* In at the Σ13 (31-40)[0001] symmetric tilt grain boundary in hcp Ru, solute on the Ru site 0.7 Å away from the interface plane, boundary area of 0.83 nm² per solute atom: r²SCAN (remark: this method missed its lab check) dopant or impurity segregation energy, bulk Ru substitutional site as zero (negative if trapped) -0.63 eV